Calculated properties

SiMe3Cl adsorbed on β-Si3N4(0001) with 6.0 OH and 6.0 NH per nm², coverage 0.67 per nm², intact by r²SCAN+rVV10 (remark: the surface is metastable, as it has a lower form) => Bader charge on the adsorbate (net, positive for electron loss) 0.04 e, change in vacuum level on adsorption -0.69 eV
oxygen vacancy (V_O) in amorphous gallium zinc oxide with Ga:Zn = 5:1, 174-atom supercell, sample 3, EF at the CBM, referenced to ½O2 by HSE06 (relaxed in HSE06) (remark: a learned potential made the glass; not checked against measurements) => formation energy of the most favorable site in the 0 charge state 2.58 eV
amorphous In-Ga oxide (In:Ga = 2:1), In atom (bonded to 6 O; 2.38 Å from the defect) at interstitial H (charge -1; as a hydroxyl; nearest metals In at 2.4 Å, In at 2.6 Å, In at 2.7 Å, In at 2.8 Å and Ga at 3.1 Å) by r2SCAN (remark: such values missed their lab check, which had only other elements; a learned potential made the glass; metals trap two of the electrons, and in HSE06 such forms are almost never as stable as charge +1) => nuclear quadrupole interaction constant C_Q(¹¹⁵In) 91 MHz, quadrupole asymmetry parameter η 0.70
clean Ru(0001) surface, reaction Ru(tmm)(CO)3 → Ru(tmm)(CO)3* (between the inhibitors; Ru(tmm)(CO)3 = tricarbonyl(trimethylenemethane)ruthenium) at a full inhibitor layer of ethanol (bound by EtOH → C2H5O* + ½ H2; 5.7 per nm²), less one molecule per cell,, 1.57 nm² periodic slab, gas held at 10 Pa by transition-state theory on r²SCAN+rVV10 (remark: not checked against measurements; from a constrained structure, not a true saddle; the inhibitors move aside, over an unknown barrier; the top may be a constrained point on the way into the layer; with estimated vibrations) => log10 of the forward prefactor in s⁻¹ at 250 °C, with the adsorbed state as the initial state 12.1, log10 of the surface reaction rate constant relative to the adsorbed state, k in s⁻¹, T = 250 °C 6.4
gas-phase fragmentation of the SbCl4⁻ anion to Cl⁻ and neutral SbCl3 by ωB97M-V//ωB97X-D3(BJ) (remark: not checked against measurements) => energy of dissociation at 0 K 1.77 eV
discandium carbide (P-3m1) by rev-vdW-DF2 => atomic volume 18 Å³/atom
C adatom on the Mo(110) surface with an initial O areal density of 6.2 nm⁻², lateral cell area: 1.12 nm² by rev-vdW-DF2 (remark: the layer rearranges into a higher form than its reference, and a lower one may exist) => Bader charge on the adsorbate (net) -1.42 e, adsorption-induced work function shift Δφ 0.01 eV, top harmonic vibrational frequency of the adsorbed species 812 cm⁻¹
wurtzite ZnO with 50% Mg on the cation sublattice, the Mg atoms occupying only every other basal plane, relaxed lattice, Zn24Mg24O48 simulation cell by LDA (remark: the same calculation in r2SCAN+rVV10 missed its lab check) => basal-plane high-frequency permittivity ε∞,11, 3 ∥ c 3.78, ε∞ (E ∥ c) 3.74